Compound & Case & Theory & Remark & Result \\
\hline
the transition state of the gas-phase oxidative addition Rh(CH2CHCH2)(CO)2 + SiH2Cl2 → Rh(CH2CHCH2)(SiH2Cl)Cl(CO)2 & singlet path & ωB97X-D3(BJ) & - & Si-Cl distance (breaking bond) 2.21 Å; Si-Cl Mayer bond order (breaking bond) 0.79; Rh-Si distance (forming bond) 2.57 Å; Rh-Si Mayer bond order (forming bond) 0.48; Rh-Cl distance (forming bond) 2.52 Å; Rh-Cl Mayer bond order (forming bond) 0.42 \\
gas-phase ligand exchange SiH2Cl2 + SiH2Cl2 → SiHCl3 + SiH3Cl & - & ωB97X-D3(BJ) & - & Si-Cl distance (new bond in the first product) 2.03 Å; Si-Cl Mayer bond order (new bond in the first product) 1.22; Hirshfeld charge on the Si in the first product 0.35 e; Si-H distance (new bond in the second product) 1.48 Å; Si-H Mayer bond order (new bond in the second product) 0.95; Hirshfeld charge on the Si in the second product 0.34 e \\
transition state of the gas-phase reaction HfCpCl3 + cyclo[OSiH2OSiH2] → Hf(OSiH2OSiH2Cl)CpCl2 & singlet path; second reactant: a molecular model of a siloxane ring of two Si; surface modeled: silica & ωB97X-D3(BJ) & - & Si-Cl distance (forming bond) 2.25 Å; Si-Cl Mayer bond order (forming bond) 0.76 \\
gas-phase oxidative addition CoCp(CO) + SiH2Cl2 → Co(SiH2Cl)CpCl(CO) & - & ωB97X-D3(BJ) & - & Si-Cl distance (broken bond, in the product) 2.65 Å; Si-Cl Mayer bond order (broken bond, in the product) 0.23; Co-Si distance (new bond in the product) 2.22 Å; Co-Si Mayer bond order (new bond in the product) 0.74; Co-Cl distance (new bond in the product) 2.20 Å; Co-Cl Mayer bond order (new bond in the product) 0.83 \\
second transition state in the aqueous cleavage of the Si-Cl bond of Si(OSiH3)(OH)2-Cl (a cluster model of SiO2 with leftover Cl) by water (helped by HF) & 3 further explicit waters, etchant at 1 mol/L, associative path; at this point: Si-Cl breaks and H transfer & B3LYP-D4/C-PCM & - & Si-Cl distance (bond to the leaving group) 2.622 Å; magnitude of the imaginary frequency 80 cm-1 \\
gas-phase oxidative addition Ru(C2H5)Cp(CO) + SiH2Cl2 → Ru(SiH2Cl)(C2H5)CpCl(CO) & - & ωB97X-D3(BJ) & the bond is only partly broken in the product & Si-Cl distance (broken bond, in the product) 2.49 Å; Si-Cl Mayer bond order (broken bond, in the product) 0.40; Ru-Si distance (new bond in the product) 2.40 Å; Ru-Si Mayer bond order (new bond in the product) 0.70; Ru-Cl distance (new bond in the product) 2.39 Å; Ru-Cl Mayer bond order (new bond in the product) 0.71 \\
gas-phase reaction SiCl(CH3)3 + Si(OH)2(OSiH3)2 → Si(CH3)3(OSi(OH)(OSiH3)2) + HCl & second reactant: a molecular model of a geminal silanol; surface modeled: silica & ωB97X-D3(BJ) & - & Si-Cl distance (reacting bond in the first reactant) 2.08 Å; Si-Cl Mayer bond order (reacting bond in the first reactant) 1.09; Hirshfeld charge on the Si in the first reactant 0.39 e; H-O distance (reacting bond in the second reactant) 0.96 Å; H-O Mayer bond order (reacting bond in the second reactant) 0.93 \\
gas-phase oxidative addition Ir(C2H4)Cp + SiH2Cl2 → Ir(SiH2Cl)(C2H4)CpCl & - & ωB97X-D3(BJ) & - & Si-Cl distance (broken bond, in the product) 2.82 Å; Si-Cl Mayer bond order (broken bond, in the product) 0.18; Ir-Si distance (new bond in the product) 2.33 Å; Ir-Si Mayer bond order (new bond in the product) 0.81; Ir-Cl distance (new bond in the product) 2.35 Å; Ir-Cl Mayer bond order (new bond in the product) 0.74 \\